First-principles data

ScRhCoSi2(100) (I-4m2, No. 119), 7.7 Å film; DFT-r2SCAN; mean distance to the nearest neighbour: 2.376 Å; distance between the film's outermost nuclei: 6.051 Å; shortest distance between two atoms: 2.216 Å
pyrochlore Lu2Ge2O7 (Fd-3m, No. 227), Ga substituting for Ge, 1 in 8; DFT-HSE06; substitution energy: 2.63 eV
ZrTi4NbN6 (P3m1, No. 156), neutral N monovacancy (site 4 of 6), 48-atom cell, from the pure elements; PET-OMat-S (machine-learned potential) (remark: doubtful: the cells may differ in a second way, such as a distortion that only some of them made, so their differences needn't come from the stated change); defect formation energy: 2.58 eV
Sb2InS4Cl (P-1, No. 2); DFT-PBEsol; mean electron mass: 0.24 m_e